{"formula": "TiSnS₃Se", "sg": "Pm, monoclinic", "xc": "PBE+D3(BJ)", "E_form [eV/atom]": -0.8}
{"formula": "Pb₃ZrHfTiO₉", "sg": "Pm, monoclinic", "xc": "rSCAN", "remark": "doubtful: it includes the strain energy of another functional's geometry", "E_form [eV/atom]": -2.7}
{"formula": "SbI3Cl5F3", "sg": "P1", "xc": "PBE+D3(BJ)", "E_form [eV/atom]": -1.0}
{"formula": "SrCaIr₃O₈", "sg": "R3m, rhombohedral", "xc": "SevenNet-0 (machine-learned potential)", "E_form [eV/atom]": -1.5}
{"formula": "BaHgO2", "sg": "R-3m", "xc": "SevenNet-l3i5 (machine-learned potential)", "E_form [eV/atom]": -1.6}
{"formula": "CdSnTe3", "sg": "R3m", "xc": "DFT (PBE)", "E_form [eV/atom]": -0.2}
{"formula": "PtPdS4", "sg": "P2/m", "case": "sheet, 1 layer", "xc": "DFT-LDA", "remark": "doubtful: it includes the strain energy of another functional's geometry", "E_form [eV/atom]": -0.4}
{"formula": "InGa₃As₂Sb₂", "sg": "Cm, monoclinic", "xc": "SevenNet-0 (machine-learned potential)", "E_form [eV/atom]": -0.2}
{"formula": "W₂SiGe₃", "sg": "Amm2, orthorhombic", "xc": "DFT-LDA", "remark": "doubtful: it includes the strain energy of another functional's geometry", "E_form [eV/atom]": -0.1}
{"formula": "AgSe", "sg": "F-43m", "xc": "DFT (PBE)", "E_form [eV/atom]": 0.1}
{"formula": "Cd3Te2Se", "sg": "Cm", "xc": "SCAN", "remark": "doubtful: it includes the strain energy of another functional's geometry", "E_form [eV/atom]": -0.5}
{"formula": "Cu2InAlO4", "sg": "C2/m", "xc": "vdW-DF-C09", "remark": "doubtful: it includes the strain energy of another functional's geometry", "E_form [eV/atom]": -1.7}